activated complex of the gas-phase reaction in which SiH2Cl2 silylates MoO2I2 to yield MoO2(SiHCl2)I and HI, singlet path by ωB97X-D3(BJ) → d(Mo–I) of the breaking bond 2.96 Å, MBO of the breaking Mo–I bond 0.54, d(H–Si) of the breaking bond 2.08 Å, MBO of the breaking H–Si bond 0.09, length of the forming Mo–Si bond 2.60 Å, Mayer bond index for the forming Mo-Si bond 0.74
gas-phase proton-transfer reaction MoF5I + HI → MoF4I2 + HF by ωB97X-D3(BJ) → d(Mo–I) of the new bond in the first product 2.61 Å, MBO of the newly formed Mo–I bond in product 1 1.26, Hirshfeld stockholder charge on the first product's molybdenum atom 0.88 e, H–F internuclear separation for the new bond in the second-listed product 0.93 Å, MBO of the newly formed H–F bond in product 2 0.97